DFT results

orthorhombic molybdenum beryllium boride (Mo4BeB3) in Pmm2, orthorhombic
functional: r2SCAN meta-GGA
average interband ε₂ between 800 and 2500 nm: 37

rhombohedral yttrium iridium germanide (Y2Ir3Ge) in R-3m, rhombohedral
functional: r2SCAN meta-GGA
average interband ε₂ between 800 and 2500 nm: 45